Simulation summary

| Compound | Space group | Case | Theory | Remark | Quadrupole coupling eQVzz/h of ²⁷Al [MHz] | Net spin on the atom (in its Voronoi cell) [electrons] |
|---|---|---|---|---|---|---|
| wurtzite AlN | P63mc | Sr on Al's site, charge 0, spin 1/2, about Cs symmetry, nucleus: Al with 4 N at 1.87 to 1.90 Å, 4.48 Å from the atom with the most spin, mean of 2 alike | PBEsol on HSE06 geometries | - | -2.52 | 0.005 |
| α-aluminum oxide | No. 167 | Y_Al–O_i center, charge -1, spin 1/2, about C1 symmetry, nucleus: Al with 6 O at 1.84 to 2.04 Å, 1.9 Å from the atom with the most spin | DD-PBE0 on HSE06 geometries | this charge is never the stable one | 5.24 | -0.005 |